compound; symmetry; system; functional; remark; ω_max(Γ) [1/cm]
AlSCl; P3m1, trigonal; -; r2SCAN+D3(BJ); without LO-TO splitting; 585
PdAg₅; Cmmm, orthorhombic; under biaxial strain of +2.4% in the (100) plane, other dimensions fixed; r²SCAN; without LO-TO splitting; 150
NaAlSe₂; P3̄m1, trigonal; -; PET-OMat-S (machine-learned potential); without LO-TO splitting; 374
TaTiW; Imma, orthorhombic; -; PET-OMat-S (machine-learned potential); without LO-TO splitting; 414
Ag₂TeI₄; I4/m, tetragonal; under biaxial strain of -1.6% in the (100) plane; GFN1-xTB (tight binding); without LO-TO splitting; 170
ordered GaTe₀.₁₂₅Se₀.₈₇₅; P3m1, trigonal; +1.5% [112̄0] uniaxial strain, lateral dimensions fixed; r2SCAN+D3(BJ); without LO-TO splitting; 304
SnZn₄S₅; Imm2, orthorhombic; -; GGA-PBEsol; without LO-TO splitting; 329
Sr₃CuAg₂As₃; R32, rhombohedral; -; r²SCAN; without LO-TO splitting; 217
AuZnIn2; P63/mmc; -; PET-OMAD-S (machine-learned potential); without LO-TO splitting; 183
B2 PdAl; Pm3̄m, cubic; under biaxial strain of -1.2% in the (001) plane; PET-MAD-S 1.6 (machine-learned potential); without LO-TO splitting; 244
CsRbPb2Cl6; Pmn21; -; PET-OMat-S+D3(BJ) (machine-learned potential); without LO-TO splitting; 217
B2 NiMn; Pm-3m; +4.5% uniaxial strain along [111], other dimensions held; GGA-PBEsol; without LO-TO splitting; 249
Pt2Cu3; R-3m; -; HSE; without LO-TO splitting; 231
K₂HgSnSe₄; I4̄2m, tetragonal; under biaxial strain of +3% in the (001) plane; r²SCAN; without LO-TO splitting; 235
Fr₂ZnF₅; P4/mmm, tetragonal; uniaxially strained by -2% along [110]; GGA-PBEsol; without LO-TO splitting; 460
ordered Hf₀.₂Zr₀.₈S₂; C2/m, monoclinic; -; rVV10; without LO-TO splitting; 322
BaIrF₆; R3̄m, rhombohedral; under biaxial strain of +1.5% in the (112̄0) plane, other dimensions fixed; SevenNet-l3i5 (machine-learned potential); without LO-TO splitting; 568
SrNi₂Al; R3̄m, rhombohedral; -; HSE; without LO-TO splitting; 335
ordered Sr₀.₅Ca₀.₅SbO₂Cl; Amm2, orthorhombic; -; MACE-MPA-0+D3(BJ) (machine-learned potential); without LO-TO splitting; 603
Pb₂MgSe₂Te; Immm, orthorhombic; -; GGA-PBEsol; without LO-TO splitting; 180
SbGa₃P₄; P3m1, trigonal; -; HSE; without LO-TO splitting; 376
ordered Zn₀.₅Hg₀.₅Se; Cm, monoclinic; -; LDA; without LO-TO splitting; 220
In₂S₂Se; Imm2, orthorhombic; -; GGA-PBEsol; without LO-TO splitting; 293
TaW2Ru; F-43m; -; LDA; without LO-TO splitting; 195